Simulation summary

According to DFT (r2SCAN), rhombohedral As₂La₄RbTe₃ in R3̄m has a bulk modulus B of 45 GPa.
According to r2SCAN+rVV10, Hf2BBi in P63/mmc has a bulk modulus B of 122 GPa.
According to r2SCAN+rVV10, cubic IrTe₃ in Im3̄ has a bulk modulus B of 85 GPa.
At the r2SCAN+rVV10 level, rhombohedral B₂BaMnO₆ in R3̄ shows a bulk modulus B of 120 GPa.
At the r2SCAN+U level, Ba8Co5Ge7O28 in P1 shows a bulk modulus B of 82 GPa.
According to DFT (r2SCAN), W5Ge3 in I4/mcm has a bulk modulus B of 256 GPa.
According to DFT (r2SCAN), triclinic CaNi₃₅Zn₄₄ in P1̄ has a bulk modulus B of 151 GPa.
At the DFT (r2SCAN) level, tetragonal BaGeLi₂S₄ in I4̄2m shows a bulk modulus B of 43 GPa.
According to DFT (r2SCAN), TaW7C8 in P-6m2 has a bulk modulus B of 389 GPa.
At the DFT (r2SCAN) level, cubic AgIrY₂ in Fm3̄m shows a bulk modulus B of 105 GPa.
According to DFT (r2SCAN), AlC₂Zr₃ MAX phase has a bulk modulus B of 150 GPa.
According to DFT (LDA), hexagonal Ge₂Ni₃Sb in P6/mmm has a bulk modulus B of 158 GPa.
According to r2SCAN+rVV10, orthorhombic Ca₃Se₂Te in Pmmn has a bulk modulus B of 49 GPa.
At the DFT (r2SCAN) level, GdGaO3 in Pnma shows a bulk modulus B of 196 GPa.
At the DFT (r2SCAN) level, orthorhombic Hf₅Pd₁₆ScSi₇ in Pmm2 shows a bulk modulus B of 190 GPa.
At the r2SCAN+U+rVV10 level, Y2Ni2O7 in Fd-3m shows a bulk modulus B of 212 GPa.